DFT results

compound; space group; theory; elastic stiffness constant C44 [GPa]; Poisson's ratio (Hill); isotropic aggregate VP [km s⁻¹]; transverse acoustic velocity vT in polycrystalline form [km s⁻¹]; θD^el [K]
Mn3W5; I4/mmm; MACE-MPA-0 (machine-learned potential); 106.7; 0.332; 4.723; 2.367; 326.1